Simulation summary

compound & space group & system & theory & result & experiment \\
\hline
Hg4LaCd & P4/mmm & on the lattice of Mg4LaCd & AM05+SOC & density of states within about 0.2 eV of the Fermi level 0.483 states/eV per atom & - \\
Hg3ZnSeTe3 & Pmm2 & +2.4% biaxial strain in the (001) plane & GAM & energy relative to the unstrained cell 3.881 meV/atom; mean in-plane stress, positive in tension 0.776 GPa & - \\
BiCu$_2$LaO$_2$Se$_2$ & No. 99 & - & r2SCAN+D3(BJ) & formation energy -1.49 eV per atom & - \\
TiAl3-type Pd$_3$V & - & +2% biaxial strain in the (001) plane, other dimensions held & MACE-MPA-0 (machine-learned potential) & energy relative to the unstrained cell 12.98 meV/atom; mean in-plane stress, positive in tension 6.586 GPa & - \\
PtGe$_2$ (platinum germanide) & No. 225 & - & HSE12s+SOC & lowest optical phonon at the zone centre (negative if imaginary) 168.7 cm⁻¹ & - \\
Na$_3$P$_2$SbSr$_3$ & No. 189 & - & vdW-DF2 & bulk modulus 34 GPa & - \\
α-NSe & - & at 0.5 GPa & rVV10 & volume 18.2 Å³ per atom & - \\
kesterite Ag$_2$S$_4$SiZn & - & - & DFT-PBEsol & theoretical smallest direct gap 1.663 eV & Ag2S4SiZn (monoclinic, Pc): band gap = 3.28 eV (direct) \\